First-principles data

compound; functional; remark; rate per path of hopping in the easiest direction (25 °C) [s⁻¹]; rate per path of hopping in the easiest direction (100 °C) [s⁻¹]; rate per path of hopping in the easiest direction (250 °C) [s⁻¹]; rate per path of hopping in the easiest direction (400 °C) [s⁻¹]
individual S atom on the (111) surface of Al; transition-state theory on RPBE with r²SCAN+rVV10's prefactor; the same calculation in r2SCAN+rVV10 missed its lab check on barriers; 85000; 3.1e+06; 1.9e+08; 1.8e+09
isolated W adatom on Cu(111) whose top layer contains Ag at a fraction of 1/4; transition-state theory on r²SCAN+rVV10; "not checked against measurements; the added element's arrangement is assumed"; 9800; 450000; 3.6e+07; 4e+08